Computed values

HSE predicts that orthorhombic tetracalcium aluminoferrite (Ca2FeAlO5) (space group Ima2) (wavelength: 589) has a n(589 nm, HSE06) of 1.90 and a double refraction at 589 nm calculated from HSE06 hybrid-functional bands of 0.103.